At the transition-state theory on optB88-vdW//r²SCAN+rVV10 level, the reaction O-H* + MoCl5 → O-MoCl4* + HCl at a full inhibitor layer of bis(dimethylamino)dimethylsilane (bound by SiMe2(NMe2)2 + H* → SiC4H12N* + C2H7N; 2.1 per nm²) on amorphous SiO2 with 4.1×10¹⁴ OH/cm² (10 Pa gas pressure, 1.45 nm² cell) (remark: not checked against measurements; one patch of a glass that a learned potential made; the slab has a lower form; with estimated vibrations) shows a kB T² d ln k/dT for the reaction from the adsorbed state at 400 °C of 1.17 eV, a log10(k/s⁻¹) from the adsorbed state at 400 °C of 4.5, a base-10 logarithm of the reverse rate coefficient in s⁻¹ at 400 °C of 10.3 and a log10 of the reaction probability at 400 °C of -6.3.